MgLaPtIn3 (Pmma, no. 51) by MACE-MPA-0 (machine-learned potential) => volume 23.7 Å³/atom
In4GaSb5 (I-4, no. 82) by GGA-PBEsol => elastic constant C44 28.92 GPa, Poisson's ratio (Hill average) 0.285, Vickers hardness (empirical estimate) 3.353 GPa, longitudinal speed of sound in a polycrystal 3.611 km/s, transverse speed of sound in a polycrystal 1.979 km/s, elastic Debye temperature 204.2 K
Y2Ag2Cd3 (C2/m, no. 12) by PET-OMat-S (machine-learned potential) => shear modulus (Hill average) 23.72 GPa, Young's modulus (Hill average) 63.34 GPa, Poisson's ratio (Hill average) 0.335, longitudinal speed of sound in a polycrystal 3.575 km/s, transverse speed of sound in a polycrystal 1.781 km/s, elastic Debye temperature 208.7 K
IrAsTe (Pca21, no. 29) by mBJ => electron effective mass 0.84 m_e